formula & symmetry & case & theory & remark & calculated band gap [eV] & measured \\
\hline
antifluorite Li2Se & Fm-3m & +1.5% biaxial strain in the (110) plane & hybrid DFT (HSE06) & - & 4.13 & - \\
InGaTeSe & P2/m & - & DFT (r2SCAN) & - & 0.00 & - \\
GeSi3O8 & C2 & at 16 GPa & HSE06@PBE & - & 6.73 & - \\
silver sulfide & Cmcm & biaxially strained by -1% in the (001) plane & RPBE & - & 1.27 & unstrained Ag2S (α, monoclinic): band gap 1.0 eV (298 K, approximate) \\
Hf3ZrS8 & C2/m & +3% uniaxial strain along [001], other dimensions held & HSE06@PBE & - & 1.78 & - \\
aluminum nitride & Fm$\bar{3}$m & - & DFT (PBE) & - & 4.61 & AlN (hexagonal): band gap 6.2 eV (300 K, direct) \\
GeBr4 & P21/c & at 3 GPa & HSE06@PBE & - & 3.94 & - \\
Sr2SbH & P4/mmm & on the lattice of Sr2SbF & DFT (PBEsol) & - & 0.00 & - \\
ordered Hf$_{0.5}$Ti$_{0.5}$O$_2$ & C2/m & ordering with C2/m symmetry, 75% of pairs unlike & hybrid DFT (HSE06) & - & 4.26 & Hf0.5Ti0.5O2 (orthorhombic, Pbcn): optical gap 3.42 eV (nanostructure, nanocrystalline sputtered film, allowed indirect transition, optical transmission) \\
Pd3Ag & Cmmm & - & DFT-LDA & - & 0.00 & - \\
Al$_2$GaAs$_3$ & P3m1 & - & hybrid DFT (HSE06) & - & 1.99 & - \\
ordered Si$_{0.5}$Ge$_{0.5}$ & Pmma & biaxially strained by -2% in the (100) plane & WC & doubtful: the gap is so narrow that the bands may be crossed or inverted & 0.09 & Si0.5Ge0.5 (alloy, amorphous): optical gap 1.43 eV (film, hydrogenated a-Si,Ge:H, about 50 at.% Ge, magnetron sputtered, Tauc plot) \\